crystal, functional, remark, "surface-diffusion hop rate per path, second-lowest-barrier direction, 25 °C [s⁻¹]", "surface-diffusion hop rate per path, second-lowest-barrier direction, 100 °C [s⁻¹]", "surface-diffusion hop rate per path, second-lowest-barrier direction, 250 °C [s⁻¹]", "surface-diffusion hop rate per path, second-lowest-barrier direction, 400 °C [s⁻¹]"
Ga adatom on bare GaN(10-10), transition-state theory on PBEsol with r²SCAN+rVV10's prefactor, the same calculation in r2SCAN+rVV10 missed its lab check on barriers, 7.3e-05, 0.17, 1100, 150000